When K2CaTiO4 (Pmm2) is calculated with MACE-MPA-0 (machine-learned potential), the lowest zone-center optical phonon frequency (negative if imaginary) is -436.5 cm-1.
We ran PBE on Ga2BAs3 (P3m1) (-1% biaxial strain in the (0001) plane) and found that its lowest zone-center optical phonon frequency (negative if imaginary) is 55.22 cm-1.
When WMoN2 (P63/mmc) is calculated with PBEsol, the lowest zone-center optical phonon frequency (negative if imaginary) is 80.66 cm-1.
We ran r²SCAN on RuB2 (Pmmn) (+2.4% biaxial strain in the (001) plane) and found that its lowest zone-center optical phonon frequency (negative if imaginary) is 127.9 cm-1.
We ran PBE+D3(BJ) on CrO3 (Ama2) (-1.5% uniaxial strain along [001]) and found that its lowest zone-center optical phonon frequency (negative if imaginary) is 76.00 cm-1, its ⟨ε_∞⟩ is 4.205 and its n_∞ (orientational average) is 2.050. In experiments on CrO3 (Ama2), the refractive index is 1.874 (film, at 564 nm).
We ran SevenNet-0 (machine-learned potential) on SnSi5C3Ge3 (P3m1) (remark: doubtful: it relaxed to a cell whose proportions differ from the given one's by over 8%) and found that its lowest zone-center optical phonon frequency (negative if imaginary) is 40.01 cm-1.
We ran PBE+D3(BJ) on GaAlAs2 (P3m1) and found that its lowest zone-center optical phonon frequency (negative if imaginary) is 59.44 cm-1.
We ran PET-OMAD-S (machine-learned potential) on PbSi3C2Ge2 (Cm) and found that its lowest zone-center optical phonon frequency (negative if imaginary) is -53.23 cm-1.
When AlB2 (P6/mmm) (+1.5% biaxial strain in the (10-10) plane) is calculated with PET-OMAD-S (machine-learned potential), the lowest zone-center optical phonon frequency (negative if imaginary) is 260.2 cm-1.
We ran PBEsol on AgWO3 (Pm-3m) and found that its lowest zone-center optical phonon frequency (negative if imaginary) is 77.21 cm-1.
When GeSi3 (R3m) (at 1 GPa) is calculated with GFN1-xTB (tight binding), the lowest zone-center optical phonon frequency (negative if imaginary) is 77.10 cm-1.
When MgCd2ZnTe4 (P3m1) is calculated with PBEsol, the lowest zone-center optical phonon frequency (negative if imaginary) is 23.37 cm-1.
When tetragonal WSi2 (I4/mmm) is calculated with PET-MAD-S 1.6 (machine-learned potential), the lowest zone-center optical phonon frequency (negative if imaginary) is 274.0 cm-1.
When LaFe2BiO6 (R32) is calculated with PET-OMat-S (machine-learned potential), the lowest zone-center optical phonon frequency (negative if imaginary) is -113.8 cm-1.
When CdZrO3 (Pm-3m) (on the lattice of CaZrO3) is calculated with PBEsol, the lowest zone-center optical phonon frequency (negative if imaginary) is -248.8 cm-1.
We ran PET-OMat-S (machine-learned potential) on RuCoNi2Si8 (P2/m) and found that its lowest zone-center optical phonon frequency (negative if imaginary) is 82.04 cm-1.
We ran GFN1-xTB (tight binding) on NbMoS3Se (P3m1) (remark: doubtful: it relaxed to a cell whose proportions differ from the given one's by over 8%) and found that its lowest zone-center optical phonon frequency (negative if imaginary) is 11.03 cm-1.
We ran PBEsol on 2H-CuInO2 (P6_3/mmc) (-3.6% biaxial strain in the (0001) plane) and found that its lowest zone-center optical phonon frequency (negative if imaginary) is 36.78 cm-1.
When MgCd2ZnSe4 (R3m) is calculated with SevenNet-0 (machine-learned potential), the lowest zone-center optical phonon frequency (negative if imaginary) is 31.11 cm-1.
We ran PET-OMAD-S (machine-learned potential) on YAl2 (Fd-3m) and found that its lowest zone-center optical phonon frequency (negative if imaginary) is 146.7 cm-1.
We ran SevenNet-0 (machine-learned potential) on half-Heusler ScNiBi (F-43m) (-2.4% biaxial strain in the (001) plane, other dimensions held) and found that its lowest zone-center optical phonon frequency (negative if imaginary) is 144.7 cm-1.
We ran SevenNet-l3i5 (machine-learned potential) on ScYN2 (C2/m) and found that its lowest zone-center optical phonon frequency (negative if imaginary) is 139.4 cm-1.
When NiAs-type NbS is calculated with r²SCAN, the lowest zone-center optical phonon frequency (negative if imaginary) is 146.7 cm-1.
We ran rVV10 on 2H-WSe2 (P6_3/mmc) and found that its lowest zone-center optical phonon frequency (negative if imaginary) is 20.57 cm-1.
When InGa3TeSe3 (P3m1) (+1.2% shear strain between [1-100] and [11-20]) is calculated with MACE-MPA-0+D3(BJ) (machine-learned potential), the lowest zone-center optical phonon frequency (negative if imaginary) is 20.94 cm-1.
We ran LDA on IrSi (P2_13) (+1% uniaxial strain along [001]) and found that its lowest zone-center optical phonon frequency (negative if imaginary) is 115.0 cm-1.
When In2AsP (P-4m2) is calculated with PBE, the lowest zone-center optical phonon frequency (negative if imaginary) is 57.60 cm-1.
When Sc2AlN3 (P-3m1) is calculated with r²SCAN, the lowest zone-center optical phonon frequency (negative if imaginary) is 186.6 cm-1, the ⟨ε_∞⟩ is 8.036 and the n_∞ (orientational average) is 2.835.
We ran PBEsol on KH2PO3Te (Cm) and found that its lowest zone-center optical phonon frequency (negative if imaginary) is 69.36 cm-1, its ⟨ε_∞⟩ is 3.347 and its n_∞ (orientational average) is 1.829.
When GaAl2Sb3 (P3m1) (+2.4% biaxial strain in the (10-10) plane) is calculated with PBE, the lowest zone-center optical phonon frequency (negative if imaginary) is 48.86 cm-1.
We ran SevenNet-0 (machine-learned potential) on CuZn2O3 (P6_3mc) and found that its lowest zone-center optical phonon frequency (negative if imaginary) is 39.57 cm-1.
We ran CHGNet 0.3.0 (machine-learned potential) on NiAs-type PtSn (remark: doubtful: it relaxed to a cell whose proportions differ from the given one's by over 8%) and found that its lowest zone-center optical phonon frequency (negative if imaginary) is 65.26 cm-1.